With HSE06-D3(BJ)//r2SCAN+rVV10, we obtain for an inhibitor layer of HCOOH (bound by HCOOH + OH* → CHO2* + H2O) on a-Al2O3 with a surface OH coverage of 7.2 per nm² (1.11 nm² cell) (remark: r2SCAN+rVV10 missed its lab check on layers' densities and losses; one patch of a glass that a learned potential made; sensitive to the site; the slab has a lower form) a reaction energy per added molecule (from 0 to 0.9 per nm²) of -0.76 eV, a reaction energy per added molecule (from 0.9 to 1.8 per nm²) of -0.66 eV, a reaction energy per added molecule (from 1.8 to 2.7 per nm²) of -0.07 eV, a reaction energy per added molecule (from 2.7 to 3.6 per nm²) of -0.39 eV, a reaction energy per added molecule (from 3.6 to 4.5 per nm²) of -0.02 eV and a reaction energy per added molecule (from 4.5 to 5.4 per nm²) of 0.46 eV.
Calculations on an inhibitor layer of ethanol (bound by EtOH → C2H5O* + ½ H2) on W(110) (clean surface) (1.48 nm² cell) with r2SCAN+rVV10 (remark: this method missed its lab check on layers' densities and losses) yield a reaction energy per added molecule (from 5.4 to 6.1 per nm²) of -0.81 eV, a reaction energy per added molecule (from 6.1 to 6.7 per nm²) of -0.85 eV and a reaction energy per added molecule (from 6.7 to 7.4 per nm²) of -0.17 eV.